Computed values

Q: What does r²SCAN give for PaFeBi [F-43m]?
A: The volume is 22.7 Å³ per atom.

Q: What does r²SCAN give for Ca4LuO(BO3)3 [Cm]?
A: The shear modulus is 46 GPa and the Young's modulus is 121 GPa.

Task: estimate the r²SCAN+rVV10 result for K4GeTe4 [P-43n].
Answer: magnetic moment 0.00 μB per atom

Q: What does r²SCAN give for Mg<sub>2</sub>IrAg [P4/mmm]?
A: The shear modulus is 46 GPa and the Young's modulus is 119 GPa.

Task: estimate the r²SCAN result for Rb<sub>2</sub>Si<sub>4</sub>O<sub>9</sub> [C2/m].
Answer: shear modulus 23 GPa and Young's modulus 55 GPa
As measured, Rb2Si4O9 (amorphous) has a shear modulus of 18.2 GPa.

Q: What does HSE give for LaBO<sub>3</sub> [Pnma]?
A: The magnetic moment is 0.00 μB per atom.

Task: estimate the rev-vdW-DF2 result for KSrLa3Te10 [I4mm].
Answer: volume 33.1 Å³ per atom

Q: What does HSE give for PtGa<sub>2</sub>O<sub>5</sub> [C2/c]?
A: The theoretical least direct gap is 3.30 eV and the density is 8.37 g/cm³.

Task: estimate the Boltzmann equation in r²SCAN+rVV10, with Te's mass set to 32.1 result for SiTeS [I2<sub>1</sub>2<sub>1</sub>2<sub>1</sub>] (temperature: 300, mass of: Te, mass: 32.1).
Answer: share of the lattice thermal conductivity that is tunnelling between modes at 300 K by the Boltzmann equation in r2SCAN, with one element's mass changed 1.19 %, share of the heat-carrying phonons' scattering that is by four-phonon collisions at 300 K by the Boltzmann equation in r2SCAN, with one element's mass changed 18.3 %, free path beyond which half of the heat is carried at 300 K by the Boltzmann equation in r2SCAN, with one element's mass changed 28.2 nm, lattice thermal conductivity along a at 300 K by the Boltzmann equation in r2SCAN, with one element's mass changed 5.22 W/(m K), lattice thermal conductivity along b at 300 K by the Boltzmann equation in r2SCAN, with one element's mass changed 6.35 W/(m K) and lattice thermal conductivity along c at 300 K by the Boltzmann equation in r2SCAN, with one element's mass changed 7.17 W/(m K)

Task: estimate the r²SCAN+rVV10 result for Li<sub>4</sub>Pd<sub>2</sub>GeTe(112) [P-4m2].
Answer: surface energy 0.89 J/m²

Task: estimate the r²SCAN result for RbAlGeSiO<sub>6</sub> [I4<sub>1</sub>/a].
Answer: volume 15.9 Å³ per atom

Task: estimate the r²SCAN result for ThMo<sub>6</sub>Se<sub>2</sub>S<sub>6</sub> [P-1].
Answer: formation energy -1.04 eV per atom

Task: estimate the HSE result for Pb<sub>2</sub>HfTiO<sub>6</sub> [P4mm].
Answer: theoretical least direct gap 3.90 eV and theoretical band gap with spin-orbit coupling 3.21 eV

Q: What does r²SCAN give for ordered Ga<sub>1.5</sub>Al<sub>0.5</sub>O<sub>3</sub> [R-3]?
A: The magnetic moment is 0.00 μB per atom.

Task: estimate the r²SCAN+rVV10 result for ZrSn<sub>2</sub>Se<sub>4</sub> [C2/m].
Answer: lattice thermal conductivity in its best direction at 300 K by the Boltzmann equation in r2SCAN 3.45 W/(m K)

Task: estimate the r²SCAN result for monoclinic CsRbHfO₃ [P2₁/m].
Answer: formation energy -2.70 eV per atom

Task: estimate the r²SCAN result for Rb3Na2Hg9 [Immm].
Answer: magnetic moment 0.00 μB per atom

Task: estimate the Meep, on r²SCAN+rVV10 with the gap of HSE06 result for K<sub>2</sub>NaTe<sub>2</sub>I [P6<sub>3</sub>/mmc].
Answer: wire-grid extinction ratio at 193 nm 26.7 dB and wire-grid transmittance at 193 nm 29 %

Q: What does a learned potential, at 300 K with vibrations, on a structure that the potential relaxed and DFT didn't give for HfVCo [Imma]?
A: The volume at 300 K with vibrations by a learned potential is 14.99 Å³ per atom.

Q: What does the Bethe-Salpeter equation (on r²SCAN's bands) give for (HXe)(BO) [R3m]?
A: The binding energy of the lowest singlet exciton by the Bethe-Salpeter equation is 1.086 eV, the height of the lowest singlet exciton above the lowest triplet is 1689.7 meV, the best-polarised oscillator strength of the first bright exciton is 30.0 per nm³, the total oscillator strength of the first bright exciton is 10.00 per nm³, the separation of the lowest singlet from the first that isn't dark is 0.000 meV and the height of the first bright exciton above the lowest singlet is 0.000 meV.

Task: estimate the PBEsol, with HSE06's band energies result for Cu<sub>2</sub>GaAlSe<sub>4</sub> [I-4] (carriers: electrons).
Answer: electron mobility from full matrix elements, along the best axis 1600 cm²/(V s), electron mobility in the basal plane, where the crystal is tetragonal, trigonal or hexagonal 1600 cm²/(V s), electron mobility along c 1500 cm²/(V s), weighted electron mobility, the mobility times the density-of-states mass to the power 3/2 84 cm²/(V s), momentum relaxation time of electrons 130 fs and size of the Seebeck coefficient with 10¹⁸ electrons per cm³, by that model 220 μV/K

Task: estimate the r²SCAN result for Ti<sub>3</sub>CN<sub>2</sub> [Immm].
Answer: volume 9.7 Å³ per atom

Task: estimate the DFT-LDA result for SrMoO<sub>3</sub> [Pm-3m].
Answer: volume 12.0 Å³ per atom

Task: estimate the r²SCAN result for PrPa<sub>2</sub>Ni<sub>3</sub> [Cmcm] (remark: 4f moments left out).
Answer: magnetic moment 0.00 μB per atom